## gaseous GaMe2(StBu), name: (tert-butanethiolato)dimethylgallium
binary-encounter-Bethe (BEB) theory on Hartree-Fock orbitals with an ωB97M-V threshold results
remark: not checked against measurements
σ_max (total electron-impact ionization): 23.1 Å²
electron impact energy at maximum σ_ion: 72 eV

## gaseous Al(SiH3)Cl2, name: dichloro(silyl)aluminium
binary-encounter-Bethe (BEB) theory on Hartree-Fock orbitals with an ωB97M-V threshold results
remark: not checked against measurements
σ_max (total electron-impact ionization): 13.1 Å²
electron impact energy at maximum σ_ion: 64 eV

## gaseous ZrCl(OEt), name: chloro(ethoxo)zirconium
binary-encounter-Bethe (BEB) theory on Hartree-Fock orbitals with an ωB97M-V threshold results
remark: not checked against measurements; its ionization threshold is unsure; Hartree-Fock's electronic state may differ from DFT's; a ground state's spin is unsure
σ_max (total electron-impact ionization): 14.8 Å²
electron impact energy at maximum σ_ion: 72 eV

## gaseous NEt, name: ethylnitrene
binary-encounter-Bethe (BEB) theory on Hartree-Fock orbitals with an ωB97M-V threshold results
σ_max (total electron-impact ionization): 6.98 Å²